DFT results

When the reaction SiH3Cl(g) → SiH3* + Cl* (dissociative adsorption; the two halves go to facing atoms of two dimer rows) at whichever two nearby dimer atoms give the lowest path (bare Si and bare Si) on clean Si(001)-(2×1) surface (cell cross-section 2.36 nm² parallel to the surface) is calculated with RPBE//r2SCAN+rVV10 (remark: not checked against measurements), the adsorption energy before reaction (negative if bound) is 0.14 eV and the E(product, best site found) − E(separated reactants) is -1.66 eV. When the etch step (*O)2SiF2 + PF3(g) → (*O)SiF3 + *OPF2 (PF3 breaking the Si-O back bond; once the site has reacted with 1 HF) on hydroxylated (101) face of α-cristobalite (SiO2) bearing 4.9 Q³ silanols per nm² (computational cell spanning 1.63 nm² in the surface plane) is calculated with HSE06-D3(BJ)//r2SCAN+rVV10 with a ωB97M-V cluster correction (remark: not checked against measurements), the reactant adsorption energy (negative if bound) is -0.28 eV and the product energy relative to the separated reactants is 0.42 eV.